Crystal, Space group, Case, Functional, Remark, Result
Au atom dissolved interstitially in amorphous Ta₃₉Al₁₄N₄₇, -, "initially placed in the largest voids and relaxed, averaged over sites", r²SCAN, this method missed its lab check; a learned potential made the glass; single hops understate the barrier to diffusion, "minimum migration energy for one hop 1.52 eV; transition-state solution energy for the easiest hop, relative to bulk gold 3.47 eV"
amorphous In-Ga-Zn oxide (In:Ga:Zn = 2:1:3), -, "Zn atom (bonded to 4 O; 3.80 Å from the defect) at interstitial H (charge -1; as a hydroxyl; nearest metals Zn at 2.2 Å, In at 2.4 Å, In at 2.6 Å, Zn at 2.7 Å and Zn at 2.8 Å)", LAK on r²SCAN geometries, "such values missed their lab check; a learned potential made the glass; it may ionize in a larger cell; metals trap two of the electrons, and in HSE06 such forms are almost never as stable as charge +1", ⁶⁷Zn quadrupole coupling constant (C_Q) 23.2 MHz
alpha-quartz germanium dioxide, P3₁21, "F_O–Hᵢ complex, charge 0, atom: Ge with 1 H at 1.49 Å and 3 O at 1.76 to 1.79 Å, 1.5 Å from the defect", HSE06 ΔSCF on r²SCAN geometries, such values missed their lab check, binding-energy shift of the Ge 2p photoemission peak from its position in the defect-free material -0.54 eV
Si vacancy (V_Si) near the SiO₂/4H-SiC(112̄0) interface, -, "at a depth of 5.3 Å in the 4H-SiC from interface 1, site bound to 4 C", HSE, one site in one model; the defect moves or rebonds away from this site, "net spin moment of the cell at charge 0 2 Bohr magnetons; R_min(C-C) across the vacancy (charge 0) 1.56 Å; maximum on-site spin moment from Hirshfeld partitioning, on C, charge state 0 0.48 Bohr magnetons"
clean rhodium (111) surface, -, "ordered monolayer of the alkyne C20H38 (R-C≡CH → RCC* + ½ H2, R = octadecyl), 5.36 × 10¹⁴ molecules/cm², 1 per cell", rev-vdW-DF2, this kind of calculation missed its lab check; such changes were mostly too negative, coating-induced work function change -1.58 eV
AlCl₃ adsorbed at Al/Ni-terminated NiAl(110) with 2.4 nm⁻² of pre-adsorbed dmap, -, "1.64 nm² cell, dmap: 1-dimethylamino-2-propoxide", rev-vdW-DF2, this method missed its lab check on clean surfaces; the layer has a lower arrangement that the search missed; the clean surface's cell may differ in width, change in adsorption energy relative to the clean surface (positive = weaker binding) -0.41 eV
pristine Cu(111), -, "band of the skeletal bend at N bonded to two C and two Cu (mixed with the rock of CH3 bonded to N; the higher in wavenumber of 2 such; one mode per cell) at the reacting site after the step SiMe3(NMe2) → SiMe3* + NMe2*, supercell cross-section 0.9 nm²", r²SCAN+rVV10, not checked against measurements; the product may have lower forms, infrared intensity per cell for polarization perpendicular to the surface 0.2 km/mol
antipolar orthorhombic (Pbca) HfO2 with Sr on 6.25% of the cation sites and Ta on 12.5% of the cation sites, -, "stress-free, one quasi-random Hf26Ta4Sr2O64 cell", r²SCAN, not checked against measurements, relative energy with respect to the ferroelectric Pca2_1 phase -11.6 meV per formula unit
"heavily silicon-doped BP (F-43m, 2.7×10²¹ dopant atoms/cm³ on 6.25% of the phosphorus sites)", -, "periodic dopants in charge state q = 0, undoped lattice parameters from r2SCAN, w/o SOC", TASK on r²SCAN geometries, the same calculation in HSE06 missed its lab check, hole conductivity effective mass 0.415 mₑ; bare plasma energy 2.98 eV
MoCl₄* → MoCl₃* + Cl* on the Si-terminated Mo₅Si₃(110) surface, -, -, harmonic transition-state theory on r²SCAN+rVV10//rev-vdW-DF2, the same calculation in rev-vdW-DF2 missed its lab check on barriers; the path may not begin at the reactant's pose; it probably has a faster way to split, "log10 of the reverse rate coefficient in s⁻¹ per surface site at 300 °C, for unit coverages of the reacting species 0.0; log10 of the reaction probability per gas-surface collision at 300 °C 0.0"
single cobalt adatom on Ta(110) whose surface layer is a quarter Pd, -, -, r²SCAN+rVV10, functionals disagree on its spin; the added element's arrangement is assumed, energy change for site exchange with a surface atom -0.376 eV
monoclinic ZrO2, P21/c, "Ga on Zr's site next to Ta on Zr's site, charge +1, spin 1/2, about C1 symmetry, nucleus: O with 3 Zr at 2.04 to 2.18 Å, 2.93 Å from the atom with the most spin", r²SCAN on HSE06 geometries, "a lower, rearranged state exists; in a test radical the isotropic part was over 25% off the all-electron value", isotropic part of the ¹⁷O hyperfine tensor -5.47 MHz; ¹⁷O anisotropic hfi parameter (A∥ − a)/2 -5.70 MHz
SiCl₂N(CH₃)₂ adsorbate on a Ni/Si-terminated NiSi(010) slab (bulk axes b < a < c), -, -, rev-vdW-DF2, -, minimum adsorbate–surface N–Si distance 1.97 Å; minimum adsorbate–surface Si–Ni distance 2.20 Å; shortest Si(adsorbate)–Si(surface) bond length 2.67 Å; C-N bond length of the adsorbed species 1.49 Å; N-Si bond length of the adsorbed species 1.95 Å; longest Si-Cl bond length in the adsorbate 2.11 Å
aluminum nitride, -, "B_Al–Be_Al complex, charge 0, spin 1/2, about C1 symmetry, nucleus: N with 1 B at 1.67 Å and 3 Al at 1.93 to 1.94 Å, 2.5 Å from the atom with the most spin", HSE, -, spin-up minus spin-down p occupation in the atom's PAW sphere 0.062 electrons
4H-silicon carbide, P6₃mc, "Al_Si–Be_Si complex, 4H polytype, charge -1, spin 1, on the hexagonal site of Si and the hexagonal site of Si, about C1 symmetry, nucleus: C with 2 Si at 1.84 to 1.85 Å, 1 Be at 1.85 Å and 1 Al at 2.00 Å, 3.2 Å from the atom with the most spin", HSE, the ground state is unsure, ¹³C isotropic hyperfine parameter a_iso 22.9 MHz; ¹³C anisotropic hyperfine parameter b (A∥ = a + 2b) 18.1 MHz; net unpaired spin inside the atomic Voronoi polyhedron 0.425 electrons; integrated s spin density inside the atomic PAW sphere 0.014 electrons; spin-up minus spin-down p occupation in the atom's PAW sphere 0.241 electrons
"ruthenium (0001) surface, bare before adsorption, with 4.0 × 10¹⁴ I atoms/cm² adsorbed", -, "removal of one surface atom as RuI3(g), 0.76 nm^2 surface supercell", rev-vdW-DF2//r²SCAN+rVV10, not checked against measurements; an upper bound, "removal energy of the most easily removed site found, with surface species providing any ligands 10.72 eV"
gallium nitride, -, "B_Ga–Fe_Ga complex, charge +1, spin 3, about C1 symmetry, nucleus: Ga with 4 N at 1.93 to 1.95 Å, 3.16 Å from the atom with the most spin", HSE, a state with opposed spins is lower; not HSE06's ground state, nuclear quadrupole coupling constant (NQCC) of gallium-69 11.5 MHz; asymmetry parameter η 0.29; net unpaired spin inside the atomic Voronoi polyhedron 0.005 electrons; integrated s spin density inside the atomic PAW sphere -0.004 electrons; spin-up minus spin-down p occupation in the atom's PAW sphere -0.005 electrons; N_d↑ − N_d↓ in the atom's PAW sphere 0.012 electrons
gas-phase PH₃ activation by PtCl₂(CO) through oxidative addition to yield PtH(PH₂)Cl₂(CO), -, -, transition-state theory with Eckart tunneling on CCSD(T)//ωB97X-D3(BJ), "the same calculation in ωB97M-V missed its lab check on rates; in ωB97M-V at 300 °C it's limited by collisions, so only an upper bound; overstated, as the saddle lies below the reactants; may be far slower at low pressure; the pair may be trapped as a complex; its basis overbinds saddles with such heavy atoms, so the barrier is probably too low", log10(k_∞/cm³ molecule⁻¹ s⁻¹) at 100 °C -9.4; log10(k_∞/cm³ molecule⁻¹ s⁻¹) at 200 °C -9.3; log10(k_∞/cm³ molecule⁻¹ s⁻¹) at 300 °C -9.3; log10(k_∞/cm³ molecule⁻¹ s⁻¹) at 400 °C -9.3
HZO, Pc, "W_Hf–V_Zr complex, polar orthorhombic phase, Hf and Zr in alternate (001) planes, charge -3, spin 1/2, about C1 symmetry, nucleus: W with 7 O at 1.77 to 2.50 Å, part of the defect and with the most spin", PBEsol on HSE06 geometries, "transition-metal guests' couplings missed their lab check; the orbital term is left out, and may be large; the isotropic part lacks core polarization", anisotropic ¹⁸³W hyperfine coupling constant b (A∥ = a + 2b) -31.7 MHz
gas-phase dissociation Hf(NMe2)3(NSi2H6) → Hf(NMe2)3 + NSi2H6, -, -, r²SCAN-D4//ωB97X-D3(BJ), not checked against measurements, bond cleavage energy at 0 K 4.87 eV
SiF₂–NH linkage (Si–N) in the cyclic silicon nitride cluster SiF₂NH(SiH₂NH) cleaved by water in aqueous solution, -, associative reaction in pure water with 3 more waters included explicitly, LC-ωPBE-D3(BJ)/SMD//B3LYP-D4, this method missed its lab check, "relative Gibbs energy of the pre-reactive complex (25 °C, separated reactants as zero) 24.8 kJ mol⁻¹; G_rel of the 1st TS (forming Si–O bond, 25 °C, zero at separated reactants) 29.1 kJ mol⁻¹; ΔG(INT1, adduct) at 25 °C relative to separated reactants 20.4 kJ mol⁻¹; ΔG‡ of TS2 (3 H transfers) measured from the separated reactants at 25 °C 22.1 kJ mol⁻¹; free energy of intermediate 2 (an adduct) with respect to the isolated reactants at 25 °C -71.4 kJ mol⁻¹; free energy of the third transition state (Si-N bond breaking) with respect to the isolated reactants at 25 °C -69.2 kJ mol⁻¹"
amorphous HfO2 with 6.7 F per nm², -, "surface Hf atom (bonded to 6 O, and to F of the adsorbate; 4.0 Å below the adsorbate-free surface's top heavy atom) beside reacted ClF3 (split into ClF2 (on Hf) and F (on Hf)), coverage 0.84 per nm²", r²SCAN ΔSCF on r²SCAN+rVV10 geometries, "its lab check passed, but had no case like this; one small patch, and a learned potential made the glass; the surface is metastable, as it has a lower form; other products may be lower; less sure for a transition metal in a compound", hafnium 4f7/2 core-electron binding energy shift (ΔCEBE) from the same level in the substrate 0.01 eV; initial-state term of ΔE_B(Hf 4f7/2) relative to the substrate line -0.06 eV; final-state (screening) contribution to the Hf 4f7/2 binding energy shift from the substrate line 0.07 eV
"MFM capacitor at V = 0 (film: Pca21 Hf₀.₅Zr₀.₅O₂ (001), both electrodes: V (110))", -, "8 cation planes thick, ordered alloy, bcc V strained to fit the film, abrupt single-domain model, polarization counted from cubic fluorite, polarized from bottom to top, with one O moved from the film's outermost layer into the electrode at the bottom interface, one per 79 Å², neutral cell", LDA on r²SCAN+rVV10 geometries, the same calculation in r2SCAN+rVV10 missed its lab check, O transfer energy from the film into the electrode 0.82 eV
ScF₃(100) (5-fold-coordinated site), -, "reaction Sc(tfac)3* → Sc vacancy + Sc(tfac)3(g) (tfac = trifluoroacetylacetonate) at a top Sc atom (originally bonded to 5 F), 1.62 nm^2 surface supercell", r²SCAN+rVV10, not checked against measurements; a state may be metastable; crowded by its periodic images; includes a rearrangement of the surface; the vacancy's form may be peculiar to r2SCAN+rVV10, etch product desorption energy 3.08 eV
acac adsorbed on Al-terminated θ-CuAl2(001) precovered with 10.9 Al per nm², -, "1.83 nm² cell, acac: acetylacetonate", rev-vdW-DF2, "the surface itself rearranges; the layer rearranges into a higher form than its reference, and a lower one may exist", "Bader charge on the adsorbate (net) -2.62 e; work function change upon adsorption, ΔΦ -0.44 eV; top harmonic vibrational frequency of the adsorbed species 3041 cm^-1"
clean α-Al₂O₃(0001) surface, -, "surface O atom (bonded to 2 Al, and to Si of the adsorbate; 0.2 Å above the adsorbate-free surface's top heavy atom; one of 2 alike) beside the adsorbed product of the step SiCl3* → SiCl2* + Cl* (earlier: Si2Cl6 dissociates at its bond to SiCl3; SiCl3 = trichlorosilyl), surface concentration Γ = 0.73 nm⁻²", HSE06 ΔSCF on r²SCAN+rVV10 geometries, "its lab check passed, but had no case like this; the product may have lower forms", "O 1s binding energy (referenced to the vacuum level of the adsorbate-free surface, calibrated to one measured line) 537.17 eV; oxygen 1s core-electron binding energy shift (ΔCEBE) from the same level in the substrate 1.94 eV"
isolated tungsten adatom on the (111) surface of iridium subjected to 1.5% tensile biaxial strain, -, -, r²SCAN+rVV10, -, "shortest distance to an Ir atom at the most stable adsorption site 2.34 Å; perpendicular height over the clean surface's highest atom, in the most favorable site 1.66 Å; Bader charge at the most stable site 0.88 e; unsigned Hirshfeld spin moment of the adatom in its ground-state adsorption site 0.00 Bohr magnetons; energy in the hcp hollow less that in the fcc hollow -0.214 eV"
all-amorphous Al₂O₃-on-InGaZnO₄ stack, -, Zn atom (bonded to 3 O at 1.92 to 2.22 Å and 1 Ga at 2.45 Å; 1.6 Å from the defect's centre; 0.7 Å into the amorphous InGaZnO4 from the interface) at an O vacancy (charge 0; 0.2 Å into the amorphous InGaZnO4 from the interface) in a stack, PBEsol ΔSCF on HSE06 geometries, atoms' shifts narrowly missed their lab check; one small model of the interface, "ΔE_B(Zn 2p) relative to the same atom in the defect-free system 0.03 eV; ΔE_B^initial(Zn 2p) vs. the same atom without the defect 0.60 eV; screening part of the defect-induced Zn 2p core-level shift (same atom, with vs. without the defect) -0.57 eV"
gas-phase protolysis Ru(C2H5)Cp(CO)2 + HBr → RuCpBr(CO)2 + C2H6, -, -, transition-state theory with Eckart tunneling on ωB97M-V//ωB97X-D3(BJ), this method missed its lab check on rates, high-pressure-limit log₁₀(reaction efficiency per collision) at 100 °C -12.9; high-pressure-limit log₁₀(reaction efficiency per collision) at 200 °C -11.2; high-pressure-limit log₁₀(reaction efficiency per collision) at 300 °C -10.0; high-pressure-limit log₁₀(reaction efficiency per collision) at 400 °C -9.1
cubic boron nitride, F4̄3m, "Si_B–V_N complex, charge +1, spin 1/2, about Cs symmetry, nucleus: B with 4 N at 1.55 to 1.56 Å, 2.47 Å from the atom with the most spin, mean of 2 alike", DD-PBE0 on HSE06 geometries, -, isotropic ¹¹B hyperfine coupling constant 11.4 MHz; dipolar hyperfine coupling T of ¹¹B (A∥ = a_iso + 2T) 1.77 MHz; C_Q(¹¹B) -0.15 MHz; net unpaired spin inside the atomic Voronoi polyhedron 0.014 electrons
oxygen vacancy with 2 incorporated hydrogen atoms near the interface of amorphous HfO₂ on amorphous Al₂O₃, -, 0.1 Å from interface 1 on the amorphous Al₂O₃ side, HSE, one site in one model; a lower structure may be missing; includes a wider rearrangement of the stack; not checked against measurements, "E_b relative to 2 free H atoms (positive if bound), at fixed charge q = +2 4.28 eV"
"XeF2 adsorbed on fluorinated bixbyite In2O3(111), with 3.4 bridging F per nm²", -, "coverage 0.56 per nm², intact", RPBE-D3//r²SCAN+rVV10, "not checked against measurements; at best metastable, as a reacted form is lower in r2SCAN+rVV10", binding energy to the surface (negative if bound) -0.58 eV